{"formula": "rock-salt BaS", "case": "at 0.5 GPa", "xc": "PBEsol", "ne − no": 0.000}
{"formula": "ordered Mg₀.₅Cd₀.₅GeO₃", "sg": "R3", "xc": "PBEsol", "ne − no": -0.066}
{"formula": "ordered AlSb₀.₇₅As₀.₂₅", "sg": "P4̄3m", "xc": "LDA", "ne − no": 0.000}
{"formula": "ordered K₁.₂₅Na₀.₇₅S", "sg": "P4̄3m", "xc": "PBEsol", "ne − no": 0.000}
{"formula": "zinc-blende LiI", "xc": "PBEsol", "ne − no": 0.000}
{"formula": "ordered Sn₀.₂₅Si₀.₇₅C", "sg": "P4̄3m", "xc": "PBEsol", "ne − no": 0.000}
{"formula": "Rb4IBr3", "sg": "Pm-3m", "xc": "PBEsol", "ne − no": 0.000}
{"formula": "Cs3KH4", "sg": "Pm-3m", "xc": "LDA", "ne − no": 0.000}
{"formula": "RbCl", "sg": "Pm3̄m", "xc": "PBEsol", "ne − no": 0.000}
{"formula": "Na5Li3Te4", "sg": "P-43m", "xc": "PBEsol", "ne − no": 0.000}
{"formula": "ordered Mg₀.₂₅Zn₀.₇₅Se", "sg": "P4̄3m", "xc": "PBEsol", "ne − no": 0.000}
{"formula": "LiAg₃Br₄", "sg": "Pm3̄m", "xc": "PBEsol", "ne − no": 0.000}
{"formula": "ordered K₁.₇₅Na₀.₂₅S", "sg": "P4̄3m", "xc": "PBEsol", "ne − no": 0.000}
{"formula": "ordered SrMo₀.₅W₀.₅O₄", "sg": "I4̄", "xc": "PBEsol", "ne − no": 0.013}
{"formula": "SrPb3F8", "sg": "Pm-3m", "xc": "PBEsol", "ne − no": 0.000}
{"formula": "Ga3BP4", "sg": "P-43m", "xc": "PBEsol", "ne − no": 0.000}